Calculations on ZnSe:Br (F-43m, N_Br = 6.9×10²⁰ cm⁻³, 3.12% of Se sites) (periodic array of neutral dopants, at the undoped r2SCAN lattice, no spin-orbit coupling) with HSE06 on r2SCAN geometries (remark: not checked against measurements) yield a M_rms·V_cell for dopant scattering of electrons (q = 0.55 Å⁻¹, states 1.38 eV from Ec) of 21 eV Å³.

Calculations on the loss of one Cl atom from adsorbed SiHCl3 to the Rh(100) surface, leaving SiHCl2* and Cl* with rev-vdW-DF2 (remark: not checked against measurements) yield a reaction energy E_rxn, non-interacting separate adsorbates of -2.07 eV.

Calculations on Cu diffusion along the coincidence interface of Ru(0001) with Ti(0001) (matched at 16:13 surface cells, rotated by 13.9°, Ti strained by 2.2% and 2.2%) with RPBE (remark: the same calculation in r2SCAN missed its lab check; an idealized interface; metastable, as the host can rebuild around the defect) yield an E_segr vs the solute in its ground-state site in bulk Ru (<0 = bound) of -0.55 eV.

Calculations on an O atom (bonded to 3 In; 3.07 Å from the defect) at an O vacancy with one H 3.7 Å away (charge -1; as H on metal; the missing O was bonded to 2 In and 1 Ga; the metals nearest to the vacant site are In at 2.0 Å, In at 2.0 Å, In at 3.4 Å, In at 3.4 Å and In at 3.5 Å) in amorphous In-Ga oxide (In:Ga = 3:1) with r2SCAN (remark: not checked against measurements; a learned potential made the glass; metals trap two of the electrons, and in HSE06 such forms are almost never as stable as charge +1; without the cell's charged background, about 0.2 eV higher per unit of positive charge; with the core hole its sign may differ) yield an initial-state O 1s core-level binding energy shift relative to the O average in the defect-free film of -0.37 eV and a defect-induced initial-state shift in the O 1s binding energy of the same atom of -0.01 eV.

With r2SCAN on r2SCAN+rVV10 geometries, we obtain for reacted NH (turned into CH4N (with CH3 from the slab, on Si)) on α-cristobalite SiO2(101) with 2.4 OSiMe3 and 2.4 OH per nm² (coverage 0.61 per nm²) (remark: one of several forms of this termination; other products may be lower) a ΔE_vac relative to the adsorbate-free surface of -0.17 eV.

Calculations on Na_i in amorphous Ru70Ta30 (relaxed from the largest voids, mean over sites) with r2SCAN (remark: this method missed its lab check; a learned potential made the glass; some hops end in hardly any well; a lower path may be missing; single hops understate the barrier to diffusion) yield a lowest single-hop migration barrier of 1.75 eV.

Calculations on the recoil ejection of Ga from the surface of rearranged form of bare β-Ga2O3(010) (kick 25° from the outward normal at a random open azimuth to the Ga atom, which has 4 Ga-O bonds to the surface and lies 0.29 Å below the highest atom, 1.37 nm² cell at 0 K, one trajectory after a recoil of 15.52 eV) with r2SCAN molecular dynamics yield a local magnetic moment in the atomic spheres of the Ga at 82.35 fs of 0.01 μB, a local magnetic moment in the atomic spheres of the Ga at 99.75 fs of 0.01 μB, a local magnetic moment in the atomic spheres of the Ga at 118.31 fs of 0.03 μB and a local magnetic moment in the atomic spheres of the Ga at 137.75 fs of 0.10 μB.

With r2SCAN, we obtain for an O atom (bonded to 1 Ga and 2 Zn; to 1 In, 1 Ga and 2 Zn without the defect; 3.01 Å from the defect) at interstitial H (charge +1; as a hydroxyl; nearest metals Ga at 2.3 Å, Ga at 2.5 Å, Ga at 2.5 Å, Ga at 2.9 Å and Zn at 3.0 Å) in amorphous multicomponent oxide with In, Ga and Zn cations in a mole ratio of 2:3:1 (remark: such values missed their lab check; a learned potential made the glass; includes a lasting rearrangement of the glass; the sign means little, as η is near 1) a ¹⁷O quadrupole coupling constant (C_Q) of -3.09 MHz and a quadrupolar asymmetry of 0.95.